Calculated properties

reaction MoHCp(CO)3(g) + 10/3 O3(g) → Mo(s) + 5 CO2(g) + 3 CO(g) + 3 H2(g) by r²SCAN+rVV10//rev-vdW-DF2 (remark: this method missed its lab check, putting depositions too far uphill) → reaction energy (electronic) -22.93 eV, Gibbs free energy of reaction at 200 °C and 1 bar partial pressure of each gas -27.55 eV, Gibbs free energy of reaction at 300 °C and 1 bar partial pressure of each gas -28.43 eV, Gibbs free energy of reaction at 400 °C and 1 bar partial pressure of each gas -29.29 eV